Simulation summary

r2SCAN+U gives tungstia (space group P2₁/c) (remark: without LO-TO splitting) a highest zone-center phonon of 1072 cm-1.